First-principles data

crystal & space group & case & theory & theoretical bandgap energy [eV] \\
\hline
hexagonal BaMgAu(10$\bar{1}$0) & #189 & 7.0 Å film & HSE06 & 0.00 \\
rhombohedral In$_{5}$N$_{2}$As$_{2}$Sb(11$\bar{2}$0) & #160 & 8.0 Å film & HSE06 & 0.46 \\
MgNi5AsP & C2/c & - & HSE03 & 0.00 \\
MnNi4Ge & C2/m & (100) surface, 3.7 Å film & HSE06 & 0.00 \\
trigonal ordered Hf$_{0.75}$Ti$_{0.25}$As & #156 & - & HSE06 & 0.00 \\
tetragonal Rb$_{2}$AgAuH$_{6}$ & #139 & - & HISS & 3.48 \\
trigonal Sc$_{2}$Zn$_{2}$O$_{5}$(10$\bar{1}$0) & #164 & 8.3 Å film & r²SCAN+D3(BJ)-ATM & 2.43 \\
BaMg2PtAu & Fmm2 & - & HSEsol & 0.00 \\
rhombohedral Sc$_{4}$PtNi$_{2}$Au & #166 & - & HSE06 & 0.00 \\
orthorhombic VTiSi$_{4}$(110) & #22 & 8.1 Å film & r2SCAN & 0.00 \\
In3GaNAs3 & Cm & (010) surface, 6.0 Å film & PBEsol & 0.60 \\
orthorhombic GaB$_{2}$P$_{3}$(100) & #44 & 6.7 Å film & HISS & 1.74 \\
rhombohedral Zn$_{3}$TlInSe$_{6}$ & #146 & - & BEEF-vdW & 0.45 \\
tetragonal Ti$_{4}$MoCo$_{3}$(110) & #123 & 6.4 Å film & r²SCAN+rVV10 & 0.00 \\
tetragonal Li$_{4}$LaSb$_{3}$O$_{8}$ & #107 & - & HSE06 & 0.98 \\
monoclinic La$_{2}$Cu$_{2}$AsP & #12 & - & PBEsol & 0.00 \\
rhombohedral Ni$_{2}$Se$_{3}$(10$\bar{1}$1) & #167 & 5.0 Å film & HISS & 0.00 \\
rhombohedral Co$_{2}$Al$_{3}$(10$\bar{1}$1) & #166 & 4.7 Å film & HSE06 & 0.00 \\
ZrP2O7 & Pnnm & (001) surface, 8.2 Å film & LDA & 1.65 \\
Ag$_{4}$In$_{5}$ & - & (100) surface slab, about 10 Å thick & HSE06 & 0.00 \\
HgZn2SSe2 & I-4m2 & (100) surface, 4.0 Å film & HSE06 & 2.53 \\
monoclinic Sn$_{5}$Se$_{6}$(010) & #12 & 18.4 Å film & HISS & 0.00 \\
orthorhombic TiNbCo$_{2}$Pt$_{2}$Al$_{2}$ & #21 & - & AM05+SOC & 0.00 \\
tetragonal Co$_{4}$Ga$_{3}$Ge(110) & #123 & 4.0 Å film & HSE06 & 0.00 \\